Computed values

Within DFT-PBEsol, the point defect W_Ta in ilmenite-type LiTaO3 (R-3) (25% W) is found to have a computed largest gap near EF of 3.567 eV and a computed E_LUMO − E_HOMO of 0.000 eV. In the lab, undoped LiTaO3 (R3c) shows a band gap of 4.8 eV.

Within DFT-PBE, the point defect Cu_As^0 in ordered Cu2Sb0.5As0.5 (P4mm) (24-atom cell) is found to have an electronic DOS in a window of about ±0.4 eV centered on the Fermi energy of 0.329 states/eV per atom.

Within DFT-PBEsol, the point defect Ga_Si in A15 Mo3Si (1 in 8) is found to have a substitution energy of 0.60 eV.

ordered LiAl0.5In0.5Te2 (I-4) was studied in MACE-MPA-0 (machine-learned potential), where its volume per atom equals 32.0 Å³/atom.

Within DFT-PBEsol, the (010) surface of CoB (Cmcm) (3.6 Å film) is found to have an E_surf of 2.91 J m⁻².

Within DFT-r2SCAN, a (0001) slab of rhombohedral Bi (R-3m) (3.9 Å film) is found to have a computed lowest direct bandgap of 0.724 eV. Experimentally, bulk Bi (R-3m) has a smallest direct gap of 0.01 eV (semimetal, gap at L point, approximate).

ordered IrNiGe0.75Si1.25 (Pm) was studied in DFT-PBE, where its electronic DOS in a window of about ±0.4 eV centered on the Fermi energy equals 0.335 states/eV per atom.

CsPbBrCl2 perovskite (P4/mmm) was studied in r2SCAN+D3(BJ) (remark: doubtful: it includes the strain energy of another functional's geometry), where its formation energy equals -1.74 eV per atom.

Within DFT-PBEsol, TiNbCN (P4/mmm) is found to have a lattice constant a of 3.074 angstrom and a c-axis length of 4.326 angstrom.

Within r2SCAN+rVV10, the point defect S_Se^0 in ordered SnS0.5Se0.5 (Pmn2_1) (32-atom cell, from the pure elements) is found to have a ΔEf of -0.20 eV.

A neutral Se vacancy (6-fold site) in rhombohedral Sb2Se3 (R-3m) (35-atom cell) was studied in PBE+D3(BJ), where its average outward relaxation of the first-neighbor shell around the defect equals -0.135 angstrom and its largest displacement of a host atom equals 0.158 angstrom.

PtPdGeSi (P2_1/m) was studied in PET-MAD-S 1.6 (machine-learned potential), where its volume per atom equals 15.7 Å³/atom.